Task: estimate the r2SCAN+rVV10 result for ordered K0.75Rb0.25ClF (Amm2, no. 38).
Answer: formation energy per atom -2.07 eV atom⁻¹

Q: What does PET-MAD-S 1.6 (machine-learned potential) give for Cd2AsI (I-42d, no. 122)?
A: The B0 is 30 GPa.

Task: estimate the SevenNet-0 (machine-learned potential) result for Mn2FeAl3 (P4/mmm, no. 123) (remark: without LO-TO splitting).
Answer: highest Γ-point phonon frequency 297 cm^-1

Task: estimate the DFT-PBEsol result for kesterite AgCuZnSnSe4.
Answer: lowest q = 0 optical phonon frequency ν_opt (minus sign if imaginary) 41.12 cm^-1, lattice thermal conductivity (κxx + κyy + κzz)/3 at 300 K 2.843 W/(m K), phonon thermal conductivity κph in the plane normal to c at 300 K 2.898 W/(m K), lattice thermal conductivity parallel to c (300 K) 2.732 W/(m K) and orientation-averaged phonon thermal conductivity at 300 K for isotopically pure material 2.860 W/(m K)